Simulation summary

Nb_Hf in the TiN(001)/a-HfO2/TiN(001) stack, interface #1, 2.1 Å from the electrode's outermost atomic layer, first shell of 1 N and 5 O, 8.6×10¹³/cm² by LAK (remark: one site in one model; only its sign was checked against measurements) => shift of the electron barrier (positive if the effective work function rises) 0.13 eV
Mg on Hf's site in a stack of monoclinic HfO2(010) between Mo(110) electrodes, 2.8 Å from the electrode's outer plane at interface 1, at a site bonded to 1 Mo + 5 O, 9.4×10¹³ per cm² by DFT-r2SCAN (remark: one site in one model; includes another atom's leaving its site; another form of the defect shifts it differently; only its sign was checked against measurements) => shift of the electron barrier (positive if the effective work function rises) 0.03 eV